Computed values

the second intermediate in the aqueous cleavage of the Si-Si bond of Si(GeH3)2(OH)-SiH3 (a cluster model of SiGe) by HF2⁻, 3 further explicit waters, etchant at 1 mol/L, associative path; at this point: with the bond broken and a new group on the center by ωB97M-V/SMD//B3LYP-D4 → intrinsic atomic orbital charge on the leaving Si -0.26 e